First-principles data

GaN2OP (space group Cm) / WC (remark: doubtful: it includes the strain energy of another functional's geometry) / E_form: -0.81 eV per atom
Au7Cu2Zn3 (space group P-62m) / PET-OMAD-S (machine-learned potential) / E_form: -0.07 eV per atom
MoPdS6Ti (space group Cm), 2D form, 1 ML / PBE+D3(BJ) / E_form: -0.70 eV per atom
NbS2Se2W (space group Cm), 2D form, 1 ML / DFT-LDA (remark: doubtful: it includes the strain energy of another functional's geometry) / E_form: -0.85 eV per atom